{"formula": "KCu4Bi3", "sg": "P4/mmm", "xc": "HSE06", "density of states within about 0.2 eV of the Fermi level [states/eV per atom]": 0.180}